{"formula": "Rb₂CaMgSb₂", "sg": "P-4m2", "xc": "AM05+SOC", "theoretical band gap [eV]": 1.07}
{"formula": "TiZnB", "sg": "P-3m1", "xc": "HSE", "theoretical band gap [eV]": 0.00}
{"formula": "Ga2CS", "sg": "I-42d", "case": "-2.4% biaxial strain in the (100) plane", "xc": "HSE", "theoretical band gap [eV]": 2.33}
{"formula": "LiBeAs", "sg": "P4/nmm", "case": "-1.5% isotropic strain within the (100) plane", "xc": "HSE06@PBE", "theoretical band gap [eV]": 1.52}
{"formula": "Si₄C₃Ge", "sg": "P-43m", "xc": "WC", "theoretical band gap [eV]": 0.00}
{"formula": "Cs₂VF₄", "sg": "I4/mmm", "xc": "HSE12", "theoretical band gap [eV]": 4.20}
{"formula": "Ag₃SbO₄", "sg": "P-43n", "case": "uniaxial [110] strain of +1%", "xc": "r²SCAN", "theoretical band gap [eV]": 0.00}
{"formula": "AgAuAlAsS4", "sg": "P1", "xc": "PBEsol+D3", "theoretical band gap [eV]": 1.19}
{"formula": "α-BaZrP₂O₈", "sg": "C2/m", "xc": "LDA", "theoretical band gap [eV]": 4.29}
{"formula": "ScInGa₂N₄", "sg": "C2/m", "case": "lattice parameters set to ScInAl₂N₄ values", "xc": "HSE", "theoretical band gap [eV]": 2.98}
{"formula": "Ir₃Co", "sg": "Pm-3m", "case": "lattice parameters set to Ir₃Rh values", "xc": "HSE12s", "theoretical band gap [eV]": 0.00}
{"formula": "ZrTiRu₂N₄", "sg": "Pmmm", "xc": "HSEsol", "theoretical band gap [eV]": 0.00}
{"formula": "H₄PbNCl₃", "sg": "R3", "case": "12 GPa", "xc": "LDA", "theoretical band gap [eV]": 3.11}
{"formula": "BaCa2SeO6", "sg": "R-3", "case": "-2% biaxial strain in the (0001) plane", "xc": "GGA-PBEsol", "theoretical band gap [eV]": 2.65}
{"formula": "BaRh", "sg": "P6₃/mmc", "xc": "HSE03", "theoretical band gap [eV]": 0.00}
{"formula": "PbZn₃STe₃", "sg": "R3m", "case": "lattice parameters set to HgZn₃STe₃ values", "xc": "HISS", "theoretical band gap [eV]": 1.30}
{"formula": "ordered Ta₃Te₁.₅S₀.₅", "sg": "Amm2", "case": "uniaxial [010] strain of -3%", "xc": "HISS+SOC", "theoretical band gap [eV]": 0.00}
{"formula": "HfNi₂Si₂", "sg": "I4/mmm", "case": "lattice parameters set to TiNi₂Si₂ values", "xc": "HISS", "theoretical band gap [eV]": 0.00}
{"formula": "Ga₄PAs₂Sb", "sg": "I-4", "xc": "HSE", "theoretical band gap [eV]": 1.19}
{"formula": "TaHfMo₄", "sg": "P-3m1", "case": "lattice parameters set to TaNbMo₄ values", "xc": "AM05", "theoretical band gap [eV]": 0.00}
{"formula": "ordered Ta₀.₅Nb₂.₅Ru", "sg": "I4/mmm", "xc": "HSE", "theoretical band gap [eV]": 0.00}
{"formula": "ScNbS₄", "sg": "P2/c", "xc": "LAK", "theoretical band gap [eV]": 0.66}
{"formula": "ScO₂", "sg": "P-1", "xc": "HSE", "remark": "doubtful: the cell isn't fully relaxed", "theoretical band gap [eV]": 0.00}
{"formula": "Zr₅Cd", "sg": "Cmmm", "xc": "HSE", "theoretical band gap [eV]": 0.00}
{"formula": "Heusler Co2MnSb", "sg": "Fm-3m", "xc": "HSE", "theoretical band gap [eV]": 0.00}
{"formula": "Mg₂ZnS₃", "sg": "P-3m1", "xc": "HSE", "theoretical band gap [eV]": 2.64}
{"formula": "Mn₃FeAl₄", "sg": "P4/mmm", "case": "-1.5% isotropic strain within the (110) plane", "xc": "HSE03", "remark": "doubtful: it relaxed to a cell whose proportions differ from the given one's by over 8%", "theoretical band gap [eV]": 0.00}
{"formula": "HfTi4S4Se6", "sg": "P3m1", "xc": "r2SCAN+D3(BJ)", "theoretical band gap [eV]": 0.00}
{"formula": "C2HgN2S2", "sg": "C2/m", "case": "at 1.5 GPa", "xc": "HSE06+D3", "theoretical band gap [eV]": 3.45}
{"formula": "CsZnTlF₄", "sg": "I4mm", "case": "uniaxial [001] strain of +2%", "xc": "HSE", "theoretical band gap [eV]": 5.39}
{"formula": "ordered Ba₀.₅Sr₀.₅F", "sg": "C2/m", "xc": "optB88-vdW", "theoretical band gap [eV]": 0.00}
{"formula": "ordered ScMg₀.₅Zn₀.₅", "sg": "P4/mmm", "xc": "HSEsol", "theoretical band gap [eV]": 0.00}